First-principles data

Within DD-PBE0 on HSE06 geometries, Ti replacing Al next to Ge replacing Al (TiAl–GeAl) in AlN (charge -1, spin 1/2, about Cs symmetry, nucleus: N with 3 Al at 1.86 to 1.88 Å and 1 Ti at 2.06 Å, 2.06 Å from the atom with the most spin, mean of 2 alike) is found to have an isotropic ¹⁴N hyperfine coupling a of -1.56 MHz, an axial ¹⁴N hyperfine coupling b (A∥ = a + 2b) of 1.07 MHz, a quadrupole coupling eQVzz/h of ¹⁴N of -0.63 MHz and a net spin on the atom (in its Voronoi cell) of 0.024 electrons.
Within r2SCAN on HSE06 geometries, a N vacancy defect next to Mn replacing Ga (VN–MnGa) in GaN (charge +2, spin 3/2, about Cs symmetry, nucleus: N with 1 Mn at 1.91 Å and 3 Ga at 1.98 to 1.99 Å, 1.91 Å from the atom with the most spin) (remark: may be spin-contaminated; in a test radical the isotropic part was over 25% off the all-electron value) is found to have an isotropic ¹⁴N hyperfine coupling a of -3.29 MHz and an axial ¹⁴N hyperfine coupling b (A∥ = a + 2b) of -1.97 MHz.
Within r2SCAN on HSE06 geometries, Co replacing B (CoB) in cubic BN (charge +1, spin 1/2, about Cs symmetry, nucleus: N with 4 B at 1.54 to 1.57 Å, 3.96 Å from the atom with the most spin) (remark: in a test radical the isotropic part was over 25% off the all-electron value) is found to have an isotropic ¹⁴N hyperfine coupling a of 5.47 MHz and an axial ¹⁴N hyperfine coupling b (A∥ = a + 2b) of 1.21 MHz.